Simulation summary

crystal	system	functional	remark	result
the reaction Ru(CH2CHCH2)2(cod)* → Ru(CH2CHCH2)(CH2CCH2)(cod)* + H* on Ru(0001) precovered with 7.5 NH per nm²	1.59 nm² cell, cod: 1,5-cyclooctadiene	rev-vdW-DF2	this method missed its lab check on clean surfaces' barriers; the layer has a lower arrangement that the search missed; any barrier to entering the layer is left out	energy of the transition state relative to the gas-phase reactant -0.20 eV
the reaction MoOCl3* → MoOCl2* + Cl* on Mo(110) precovered with 8.0 Cl per nm²	1.12 nm² cell	RPBE//rev-vdW-DF2	the barrier may be too high, as the path starts above the reactants' lowest state	energy of the transition state relative to the gas-phase reactant 2.43 eV; energy of the transition state less that on the clean surface, both relative to the gas 5.43 eV